Q: What does SevenNet-0 (machine-learned potential) give for InGaPSb in Pmm2 (+1.2% biaxial strain in the (100) plane)?
A: The volume is 28.3 Å³ per atom.

Task: estimate the PET-OMAD-S (machine-learned potential) result for GaB₂As₂Sb in P3m1.
Answer: volume 18.0 Å³ per atom

Q: What does PBE+D3(BJ) give for SrSe2 in I4/mmm?
A: The volume is 28.5 Å³ per atom.

Task: estimate the PET-OMAD-S (machine-learned potential) result for SrBi in Cmcm.
Answer: volume 35.7 Å³ per atom